Calculated properties

We ran r²SCAN on the chlorine interstitial (Cl_i) in ZrHfN2 (space group #166) and found that its change in total magnetization of the cell upon insertion of one Cl atom is 0.00 Bohr magnetons.
When interstitial Cl in La2AgIn8 (space group P4/mmm) is calculated with r²SCAN, the change in total magnetization of the cell upon insertion of one Cl atom is 0.00 Bohr magnetons.
We ran r²SCAN+rVV10 on interstitial Cl in Ge2AsTe6 (space group C2/c) and found that its change in total magnetization of the cell upon insertion of one Cl atom is 0.00 Bohr magnetons.
When the chlorine interstitial (Cl_i) in VTi5C6 (space group #12) is calculated with r²SCAN, the change in total magnetization of the cell upon insertion of one Cl atom is 0.00 Bohr magnetons.
We ran r²SCAN on the chlorine interstitial (Cl_i) in Nb5Ba2O9 (space group #123) and found that its change in total magnetization of the cell upon insertion of one Cl atom is 0.00 Bohr magnetons.
When the chlorine interstitial (Cl_i) in Ta2S (space group #57) is calculated with r²SCAN, the change in total magnetization of the cell upon insertion of one Cl atom is 0.00 Bohr magnetons.
We ran r²SCAN on interstitial Cl in HfTaC2 (space group R-3m) and found that its change in total magnetization of the cell upon insertion of one Cl atom is 0.00 Bohr magnetons.
When the chlorine interstitial (Cl_i) in Zr8N7 (space group #12) is calculated with r²SCAN, the change in total magnetization of the cell upon insertion of one Cl atom is 0.00 Bohr magnetons.
When the chlorine interstitial (Cl_i) in V3N2 (space group #167) is calculated with r²SCAN, the change in total magnetization of the cell upon insertion of one Cl atom is 0.12 Bohr magnetons.
We ran r²SCAN on the chlorine interstitial (Cl_i) in NiCo7Si16 (space group #225) and found that its change in total magnetization of the cell upon insertion of one Cl atom is 0.00 Bohr magnetons.
We ran r²SCAN on the chlorine interstitial (Cl_i) in ZrY5N6 (space group #12) and found that its change in total magnetization of the cell upon insertion of one Cl atom is 0.00 Bohr magnetons.
When the chlorine interstitial (Cl_i) in Ta3Zr3N (space group #227) is calculated with r²SCAN, the change in total magnetization of the cell upon insertion of one Cl atom is 0.00 Bohr magnetons.